With r2SCAN+U+rVV10, we obtain for KCaMnCl6 (C2/c) a Weiss temperature θW of 2.4 K.